First-principles data

CaTa2O6 [C2/m] / LDA (remark: doubtful: it includes the strain energy of another functional's geometry) / heat of formation -3.31 eV atom⁻¹
ordered Al0.5Ga1.5SSe2 [Cm] / HSE06 (remark: doubtful: it includes the strain energy of another functional's geometry) / alloy formation enthalpy from the I41md parent compounds Ga2SSe2 and Al2SSe2 1.279 meV/atom
CdZn5Te6 [R3m] / vdW-DF2 / heat of formation -0.50 eV atom⁻¹
BiAsTe2S [P2/m] / HSE06+D3(BJ) / heat of formation -0.18 eV atom⁻¹
NaSbS [P2_1/m] / r²SCAN / heat of formation -0.74 eV atom⁻¹
ordered Ti0.25Zr0.75S0.25Se1.75 [P3m1] / rVV10 / volume per atom 24.8 A^3/atom
AuB [I4/mmm] / BLYP / volume per atom 15.5 A^3/atom
Ta5Pt [Cmmm] / PET-OMat-S (machine-learned potential) / bulk modulus K 204 GPa
LiFeBr4 [I-4] / HISS / lowest q = 0 optical phonon frequency ν_opt (minus sign if imaginary) 30.65 1/cm
SrIr2In2 [I4/mmm] / PET-OMat-S (machine-learned potential) / heat of formation -0.32 eV atom⁻¹
CsSbTe2 [R-3m] / GGA-PBEsol / lowest q = 0 optical phonon frequency ν_opt (minus sign if imaginary) 46.10 1/cm
Cd2Al2O5 [Ima2] / AM05 (remark: doubtful) / average high-frequency dielectric constant 4.278 / n_avg (long-wavelength limit, mean over directions) 2.068